hexagonal BaVSe3 in P63/mmc, +2% biaxial strain in the (0001) plane, other dimensions held by PBEsol (remark: doubtful: the k-mesh, or the interpolation on it, may be too coarse) => largest spin moment on one atom 1.032 μB
Ba2LaIrO6 in R-3 by HSEsol => largest spin moment on one atom 1.280 μB
tetragonal Pb₂ZrMnO₆ in P4mm by r2SCAN => largest spin moment on one atom 2.800 μB
trigonal Mn₂TeSe in P3m1, AFM, alternating (112̄0) planes by HSE03 => largest spin moment on one atom 4.397 μB
cupric chloride (CuCl₂), freestanding sheet, in-plane uniaxial ε = -1.5%, ⊥ shortest lattice translation by PBE => largest spin moment on one atom 0.058 μB, energy relative to the unstrained cell 0.476 meV/atom, uniaxial stress, positive in tension -0.060 N/m
Cs6VSiF14 in Cmmm by r2SCAN => largest spin moment on one atom 0.960 μB
monoclinic Tl₅VO₅ in C2/m by PBE+U => largest spin moment on one atom 0.000 μB
thortveitite-type manganous pyrophosphate, under biaxial strain of +1% in the (100) plane by LDA => largest spin moment on one atom 4.370 μB, energy relative to the unstrained cell 1.291 meV/atom, mean in-plane stress, positive in tension 2.050 GPa